Crystal	Space group	System	Functional	Effective mass of electrons [mₑ]
AlGa2InSe4	P3m1	+2% biaxial strain in the (0001) plane, other dimensions held	LDA	0.08
cubic K2SiF6	-	-	PBEsol	0.56
ScSbSeSTe	-	free-standing 2D crystal, -1% biaxial strain in its plane	PBE	0.36
In6AlGaSe8	Amm2	-	PBE	0.47
PtSnS4	P2/m	-	PBE+D3(BJ)	0.48
SnMg2SiO6	R3	-1.5% biaxial strain in the (0001) plane	PBEsol+D3(BJ)	0.40
TaAlBa2O6	Fm-3m	-	PBEsol	0.84
ordered InCl0.5I0.5	Amm2	+3.6% biaxial strain in the (001) plane, other dimensions held	LDA	0.28